Within DFT (PBEsol), substitutional Au on the Ni site (site 1 of 3) in CoNi3CuAl5 in No. 99 (1/12 substitution) is found to have a lattice constant a of 2.873 Å, a lattice constant c of 14.62 Å, a mean distance from the doped site to its 8 nearest neighbours of 2.602 Å and a change in volume per atom of 1.772 %.
Within DFT (PBEsol), the Mn2Rh3Ge(11-20) surface in No. 164 (film thickness 6.4 Å) is found to have a density of states within about 0.2 eV of the Fermi level of 0.898 states/eV per atom, a spin polarisation near the Fermi level of 23.49 % and a largest spin moment on one atom of 3.895 μB.